| crystal | space group | system | theory | remark | result |
|---|---|---|---|---|---|
| rock-salt TaC | Fm-3m | - | SCAN | - | density of states within about 0.4 eV of the Fermi level 0.293 states/eV per atom |
| SnPtSe4 | - | sheet | DFT (PBE) | doubtful: the average over energy may be far from the value at the Fermi level itself, and can even change the other way | density of states within about 0.4 eV of the Fermi level 0.038 states/eV per atom |
| NiSbTe4 | P2/m | neutral Ni vacancy (VNi), supercell of 24 atoms | DFT (PBE) | - | density of states within about 0.4 eV of the Fermi level 0.608 states/eV per atom |
| LaRu2Al2B | P4/mmm | neutral B vacancy, 24-atom cell | DFT (PBEsol) | - | density of states within about 0.4 eV of the Fermi level 0.549 states/eV per atom |
| Si4GeC3 | P-43m | Ga at the Si position (GaSi), 25% Ga-doped | DFT (PBE) | - | density of states within about 0.4 eV of the Fermi level 0.237 states/eV per atom |
| TaIrCo2 | P4/mmm | - | WC | - | density of states within about 0.4 eV of the Fermi level 0.844 states/eV per atom |
| D03 Fe3Al | - | Sn at the Al position (SnAl), 12.5% Sn-doped | DFT (PBEsol) | - | density of states within about 0.4 eV of the Fermi level 0.957 states/eV per atom; spin polarisation near the Fermi level -25.99 %; net spin moment of the cell 46.34 μB; largest spin moment on one atom 2.401 μB |
| La2AuAgAl6 | Cmm2 | In at the Al position (InAl) (next to 1 Ag and 4 Al), 1 out of 18 | RPBE | - | density of states within about 0.4 eV of the Fermi level 0.286 states/eV per atom |
| Hf3Nb2C2N3 | Imm2 | - | DFT (PBE) | - | density of states within about 0.4 eV of the Fermi level 0.373 states/eV per atom |
| Ti2NbCN2 | Amm2 | - | r2SCAN meta-GGA | - | density of states within about 0.4 eV of the Fermi level 0.371 states/eV per atom |
| NbWSSe3 | P3m1 | Mo substituting for W, 1 in 4 | PBE+D3(BJ) | doubtful | density of states within about 0.4 eV of the Fermi level 0.413 states/eV per atom |
| PtPd2NiSi2 | P-4m2 | Au at the Pt position (AuPt), 1 out of 4 | DFT (PBEsol) | - | density of states within about 0.4 eV of the Fermi level 0.452 states/eV per atom |
| PbGe | F-43m | As substituting for Ge, 1 in 16 | DFT (PBE) | - | density of states within about 0.4 eV of the Fermi level 0.211 states/eV per atom |
| MoC | F-43m | - | DFT (PBE) | - | density of states within about 0.4 eV of the Fermi level 0.688 states/eV per atom |
| TiWN | Cm | - | DFT-LDA | - | density of states within about 0.4 eV of the Fermi level 0.398 states/eV per atom |
| CaN2 | I4/mmm | neutral Ca vacancy (VCa), supercell of 24 atoms | DFT (PBE) | - | density of states within about 0.4 eV of the Fermi level 0.468 states/eV per atom |